First-principles data

Formula, Symmetry, System, Method, Remark, E_form [eV]
Co3NiSi8, Pm-3m, "neutral Ni-on-Co antisite, 24-atom cell, from the pure elements", LDA, doubtful: it includes the strain energy of another functional's geometry, 0.21
GeSb2Se2Te2, -, "neutral V_Sb defect (next to 6 Te) in a sheet, 28-atom cell, from the pure elements", PBE, doubtful: it includes the strain energy of another functional's geometry, 0.66
TiLuSi, "P4/nmm, tetragonal", "neutral O_i defect, 24-atom cell, from the pure elements", MACE-MPA-0 (machine-learned potential), -, -4.10
Ga4TeSe3, P3m1, "neutral Se-on-Te antisite, 32-atom cell, from the pure elements", PBE+D4, doubtful: it includes the strain energy of another functional's geometry, -0.65
ZrTiN2, R-3m, "neutral N vacancy (next to 6 Ti), 32-atom cell, from the pure elements", revTPSS, doubtful: it includes the strain energy of another functional's geometry, 2.70
Hg3Li, "P6_3/mmc, hexagonal", "neutral V_Hg defect, 24-atom cell, Hg-rich", PBEsol, -, 0.55
Al2PSb, "P-4m2, tetragonal", "neutral V_P defect, 32-atom cell, from the pure elements", PBE, -, 3.69
Bi3Se4, "R-3m, rhombohedral", "neutral N_i defect, 28-atom cell, Bi-rich", PBE+D3(BJ), -, 2.26
Sc2InAlO6, R3, "neutral Sc vacancy (site 2 of 2), 40-atom cell, from the pure elements", SevenNet-0 (machine-learned potential), -, 12.44
Nb2TaP3, "P-6m2, hexagonal", "neutral P_Nb defect, 24-atom cell, from the pure elements", PBE, -, 4.49
TiZrSi4, "F222, orthorhombic", "neutral V_Si defect (next to 9 Si, 3 Ti and 2 Zr), 36-atom cell, from the pure elements", PBEsol, -, 2.53
TaSi5C6, P3m1, "neutral Si-on-Ta antisite, 48-atom cell, from the pure elements", PBEsol, doubtful: it includes the strain energy of another functional's geometry, -0.42
α-trisilicon tetranitride, "P31c, trigonal", "neutral V_N defect (site 2 of 4), 28-atom cell, Si-rich", MACE-MPA-0 (machine-learned potential), -, 2.67
Ga3InTe2S2, "P3m1, trigonal", "neutral V_Ga defect (site 2 of 3), 32-atom cell, from the pure elements", MACE-MPA-0 (machine-learned potential), doubtful: it includes the strain energy of another functional's geometry, 2.14
SnGe3, "P3m1, trigonal", "neutral Ge_Sn defect (site 2 of 2), 32-atom cell, Sn-rich", optB88-vdW, doubtful: it includes the strain energy of another functional's geometry, -0.37
InBP2, "R3m, rhombohedral", "neutral P_i defect, 28-atom cell, from the pure elements", PET-OMAD-S (machine-learned potential), -, -0.14
Ge2SiN4, "I-42d, tetragonal", "neutral V_N defect, 28-atom cell, from the pure elements", PBEsol+D3, doubtful: it includes the strain energy of another functional's geometry, 3.46
M'-yttrium orthotantalate, "P2/c, monoclinic", "neutral V_Y defect, 24-atom cell, from the pure elements", PW91, doubtful: it includes the strain energy of another functional's geometry, 14.56
Pd2WTiSi4, "P4/mmm, tetragonal", "neutral V_W defect, 32-atom cell, from the pure elements", PET-OMAD-S (machine-learned potential), -, 1.06
Ag6Sc3Na3As4P2, "P321, trigonal", "neutral V_As defect (next to 6 Ag and 3 Na), 36-atom cell, from the pure elements", LDA, doubtful: it includes the strain energy of another functional's geometry, 1.63
BiSbSTe2, R3m, "neutral Sb-on-Bi antisite, 35-atom cell, from the pure elements", PBE+D3(BJ), -, 0.27
Ag2SrSi2, "I4/mmm, tetragonal", "neutral V_Si defect, 25-atom cell, from the pure elements", PBE, doubtful: it includes the strain energy of another functional's geometry, 1.47
digallium pentatelluride, "I4/m, tetragonal", "neutral V_Te defect (3-fold site), 28-atom cell, Te-rich", SevenNet-0 (machine-learned potential), -, 1.34
VMoS2Se2, "P-6m2, hexagonal", "neutral Vac_Se defect, 24-atom cell, from the pure elements", LDA, doubtful: it includes the strain energy of another functional's geometry, 2.90